DFT results

Na3PaNp2N6 [C2/m] by r2SCAN → conduction-band density-of-states effective mass 8.7 m₀, 300 K effective density of conduction-band states NC 6.5e+20 per cm³, splitting between the lowest CB and the next like-spin CB 0.00 eV, energy separation to the opposite-spin conduction band minimum 0.49 eV, hole mass 5.7 m₀, m*_DOS,h 5.0 m₀
cubic Rb₂UNbO₆ [No. 225] by r2SCAN+U → conduction-band density-of-states effective mass 9.5 m₀, 300 K effective density of conduction-band states NC 7.4e+20 per cm³, splitting between the lowest CB and the next like-spin CB 0.00 eV, m*_DOS,h 37 m₀, valence-band effective DOS at 300 K 5.7e+21 per cm³, energy separation to the next valence band of the same spin 0.75 eV